| compound | space group | method | Fermi-level density of states [per eV per atom] |
|---|---|---|---|
| Bi4SbS7 | Cm | r2SCAN+rVV10 | 0.31 |